First-principles data

Within harmonic transition-state theory on rev-vdW-DF2, the reaction Al(dmap)(CH3)* → Al(CH3)* + dmap* on Al/Ni-terminated NiAl(110) (dmap: 1-dimethylamino-2-propoxide) (remark: this method missed its lab check on barriers; no saddle was found on the path) is found to have a log10(kf/s⁻¹) at 200 °C of 4.7, a log10(kf/s⁻¹) at 300 °C of 6.4, a log10(kf/s⁻¹) at 400 °C of 7.7 and a common logarithm of the rate constant of the back reaction in s⁻¹ per site, at 300 °C and unit coverages of 11.8.
MoOCl4* → MoCl4* + O* on Mo(110) already carrying 5.3 × 10¹⁴ NH/cm² (1.12 nm² cell) was studied in harmonic transition-state theory on RPBE//rev-vdW-DF2 (remark: the layer rearranges into a higher form than its reference, and a lower one may exist; a pose with a barely broken bond is lower; an adsorbed state may be short-lived; it may split as it lands; may be too fast, as any rise to the separated fragments isn't counted), where its log10(kf/s⁻¹) at 200 °C equals 11.0, its log10(kf/s⁻¹) at 300 °C equals 11.3 and its log10(kf/s⁻¹) at 400 °C equals 11.4.
the reaction COOH* → CO* + OH* on Al/Rh-terminated RhAl(110) was studied in harmonic transition-state theory on RPBE//rev-vdW-DF2 (remark: the saddle is mainly another motion than the bond's breaking), where its log10(kf/s⁻¹) at 200 °C equals 8.8, its log10(kf/s⁻¹) at 300 °C equals 9.6, its log10(kf/s⁻¹) at 400 °C equals 10.2 and its common logarithm of the rate constant of the back reaction in s⁻¹ per site, at 300 °C and unit coverages equals 0.6.
Within harmonic transition-state theory on r²SCAN+rVV10//rev-vdW-DF2, the reaction CH2NH2* → CH2NH* + H* on Si/Ti-terminated C54-TiSi2(131) (axes a < b < c) (remark: the same calculation in rev-vdW-DF2 missed its lab check on barriers) is found to have a log10(kf/s⁻¹) at 200 °C of 4.0, a log10(kf/s⁻¹) at 300 °C of 5.6, a log10(kf/s⁻¹) at 400 °C of 6.6 and a common logarithm of the rate constant of the back reaction in s⁻¹ per site, at 300 °C and unit coverages of 4.2.
Within harmonic transition-state theory on r²SCAN+rVV10//rev-vdW-DF2, the IrF2* + H* → IrF* + HF* step on the (211) surface of Ir (remark: the same calculation in rev-vdW-DF2 missed its lab check on barriers) is found to have a log10 of the site-normalized forward rate constant in s⁻¹ at unit coverages, 200 °C of 4.0, a log10 of the site-normalized forward rate constant in s⁻¹ at unit coverages, 300 °C of 5.6, a log10 of the site-normalized forward rate constant in s⁻¹ at unit coverages, 400 °C of 6.8 and a common logarithm of the rate constant of the back reaction in s⁻¹ per site, at 300 °C and unit coverages of 7.0.
the reaction Ru(C6H6)(chd)* → Ru(cyclo[CCHCHCHCHCH])(chd)* + H* on Ru(0001) precovered with 3.8 CO per nm² (1.59 nm² cell, chd: 1,3-cyclohexadiene) was studied in harmonic transition-state theory on rev-vdW-DF2 (remark: this method missed its lab check on clean surfaces' barriers), where its log10(kf/s⁻¹) at 200 °C equals 4.8, its log10(kf/s⁻¹) at 300 °C equals 6.3, its log10(kf/s⁻¹) at 400 °C equals 7.4 and its common logarithm of the rate constant of the back reaction in s⁻¹ per site, at 300 °C and unit coverages equals -14.9.
the reaction MoHCp2* → MoCp2* + H* on Mo/N-terminated β-Mo2N(001) was studied in harmonic transition-state theory on optB88-vdW//rev-vdW-DF2 (remark: the same calculation in rev-vdW-DF2 missed its lab check on barriers), where its log10(kf/s⁻¹) at 200 °C equals 10.0, its log10(kf/s⁻¹) at 300 °C equals 10.5, its log10(kf/s⁻¹) at 400 °C equals 10.8 and its common logarithm of the rate constant of the back reaction in s⁻¹ per site, at 300 °C and unit coverages equals 9.4.
Within harmonic transition-state theory on optB88-vdW//rev-vdW-DF2, the reaction Ti(N(CH3)2)2Cl2* + H* → Ti(N(CH3)2)Cl2* + HN(CH3)2* on N/Ti-terminated TiN(100) (remark: the same calculation in rev-vdW-DF2 missed its lab check on barriers; the saddle is only one stage's, and another may be higher; DFT didn't follow the whole path) is found to have a log10 of the site-normalized forward rate constant in s⁻¹ at unit coverages, 200 °C of -2.0, a log10 of the site-normalized forward rate constant in s⁻¹ at unit coverages, 300 °C of 0.8, a log10 of the site-normalized forward rate constant in s⁻¹ at unit coverages, 400 °C of 2.8 and a common logarithm of the rate constant of the back reaction in s⁻¹ per site, at 300 °C and unit coverages of 5.1.
Within harmonic transition-state theory on r²SCAN+rVV10//rev-vdW-DF2, Ni(CH2CHCH2)(CH2CHCH) dissociation into Ni(CH2CHCH2) and CH2CHCH on the Ni-terminated (100) surface of δ-Ni2Si (lattice axes b < a < c) (remark: the same calculation in rev-vdW-DF2 missed its lab check on barriers; the saddle has no imaginary mode on a rigid slab) is found to have a log10(kf/s⁻¹) at 200 °C of 7.9, a log10(kf/s⁻¹) at 300 °C of 8.7, a log10(kf/s⁻¹) at 400 °C of 9.3 and a common logarithm of the rate constant of the back reaction in s⁻¹ per site, at 300 °C and unit coverages of 8.2.
the reaction Al(acac)(CH3)2* → Al(acac)(CH3)* + CH3* on Rh(111) (acac: acetylacetonate) was studied in harmonic transition-state theory on rev-vdW-DF2 (remark: this method missed its lab check on barriers; a bond is so stretched that an adsorbate may be little more than its pieces), where its log10(kf/s⁻¹) at 200 °C equals 12.7, its log10(kf/s⁻¹) at 300 °C equals 12.8 and its log10(kf/s⁻¹) at 400 °C equals 12.8.
Within harmonic transition-state theory on r²SCAN+rVV10//rev-vdW-DF2, the reaction N(CH3)2* → CH3NCH2* + H* on Si-terminated tetragonal MoSi2(112) precovered with 1.6 N(CH3)2 per nm² (1.24 nm² cell) (remark: the same calculation in rev-vdW-DF2 missed its lab check on clean surfaces' barriers) is found to have a log10(kf/s⁻¹) at 200 °C of 0.8, a log10(kf/s⁻¹) at 300 °C of 2.9, a log10(kf/s⁻¹) at 400 °C of 4.3 and a common logarithm of the rate constant of the back reaction in s⁻¹ per site, at 300 °C and unit coverages of 5.7.
Within harmonic transition-state theory on rev-vdW-DF2, the reaction AlH(N(CH3)3)* → Al(N(CH3)3)* + H* on Al-terminated Al3Ta(110) (remark: this method missed its lab check on barriers; the saddle has no imaginary mode on a rigid slab) is found to have a log10(kf/s⁻¹) at 200 °C of 8.0, a log10(kf/s⁻¹) at 300 °C of 8.9, a log10(kf/s⁻¹) at 400 °C of 9.5 and a common logarithm of the rate constant of the back reaction in s⁻¹ per site, at 300 °C and unit coverages of 11.8.